DD-PBE0 on HSE06 geometries predicts that a Te_O center in monoclinic ZrO2 (space group No. 14) (charge -1, spin 1/2, on the O site with 3 Zr at a mean 2.09 Å, about C1 symmetry, nucleus: Zr with 6 O at 2.11 to 2.26 Å and 1 Te at 2.60 Å, with the most spin) (remark: hardly checked against measurements for such a metal; the orbital term is left out, and may be large; the isotropic part lacks core polarization) has a Zr-91 spin-dipolar hyperfine constant A_dip (A∥ = A_iso + 2A_dip) of 11.1 MHz.
PBEsol on HSE06 geometries predicts that the Ti_Hf–H_i complex in ordered Hf0.5Zr0.5O2 (space group No. 7) (polar orthorhombic phase, Hf and Zr in alternate (001) planes, charge 0, spin 1/2, about C1 symmetry, nucleus: Zr with 7 O at 2.04 to 2.26 Å, 3.33 Å from the atom with the most spin) (remark: hardly checked against measurements for such a metal; the isotropic part lacks core polarization) has a Zr-91 spin-dipolar hyperfine constant A_dip (A∥ = A_iso + 2A_dip) of -0.10 MHz.